{"compound": "TiAuAg2", "space_group": "I4/mmm", "system": "on the lattice of ScAuAg2", "method": "HSE06", "magnetic moment per atom [μB per atom]": 0.4}
{"compound": "Li2LaAlO4", "space_group": "I-42m", "method": "LDA", "remark": "doubtful", "hole effective mass (harmonic mean over directions) [m_e]": 2.439}